With r²SCAN, we obtain for Ga2Fe3Mn6Ti6Si [C2/m, monoclinic] a cell volume per atom of 14.1 Å³/atom.
With HSE, we obtain for IrMg3O6 [Ia-3, cubic] a cell volume per atom of 10.6 Å³/atom.
Calculations on CsK4BaMg8Ga8(NO)F48·2H2O [P1, triclinic] with HSE yield a calculated bandgap of 3.36 eV.
Calculations on CeTiGe2 [Cmcm] with r²SCAN yield a calculated bandgap of 0.00 eV.
With r²SCAN, we obtain for TiFe2Si [Cmcm, orthorhombic] a D_calc of 6.89 g/cc, an E_hull (compound itself excluded from the hull) of 100 meV per atom and a cohesive energy of 5.10 eV atom⁻¹.
Calculations on the (20-21) face of MnScSi [P-62m, hexagonal] with r²SCAN yield an E_surf of 1.68 J m⁻².
With r2SCAN+U+rVV10, we obtain for MoW2O7 [P2_1, monoclinic] a cell volume per atom of 11.7 Å³/atom.
With r2SCAN+rVV10, we obtain for GaRhSr2 [R3m, rhombohedral] a bulk modulus B0 of 30 GPa.
With r²SCAN, we obtain for the (331) face of RhCoMnSi [F-43m, cubic] an E_surf of 2.22 J m⁻².
Calculations on W9Si [P4/mmm, tetragonal] with r²SCAN yield an enthalpy of formation of 0.05 eV atom⁻¹.
Calculations on HfSnMoTe6 [P1] with r2SCAN+rVV10 yield an enthalpy of formation of -0.44 eV atom⁻¹.
Calculations on FeBiCaO4 [Pca2_1, orthorhombic] with r2SCAN+U yield a D_calc of 6.36 g/cc and an E_hull (compound itself excluded from the hull) of 59 meV per atom.
With r2SCAN+rVV10, we obtain for CrFe3C2O4F12 [Cm, monoclinic] a stabilization energy of the most stable spin configuration found, collinear or not, relative to the trial's own configuration of 4.4 meV per magnetic atom, a non-collinear energy gain ΔE at fixed cell and atomic positions of 4.4 meV per magnetic atom, a spin-spin angle θij of the nearest noncollinear pair of 70 degrees, an E(lowest collinear) − E(noncollinear) of 3.7 meV per magnetic atom, a stabilisation energy of non-coplanar magnetic order with respect to the lowest-energy planar or collinear order of 0.0 meV per magnetic atom and an energy of the FM state above the lowest magnetic order (collinear or noncollinear) of 80 meV per magnetic atom.
Calculations on CuPa2C2 [I4/mmm, tetragonal] with r²SCAN yield an enthalpy of formation of -0.39 eV atom⁻¹.
Calculations on NbOsK2O6 [Fm-3m, cubic] with r2SCAN+rVV10 yield a maximum atomic magnetic moment μ_max of 1.06 μ_B, a volume magnetization μ0M of 0.00 T, an unsigned degree of spin polarisation at EF of 0.00 % and an energy change from FM to the most stable non-FM ordering of -187.7 meV per magnetic atom.
Calculations on Ni2Bi2S5 [C2/m, monoclinic] with r²SCAN yield a net magnetic moment μ of 0.00 μ_B/atom.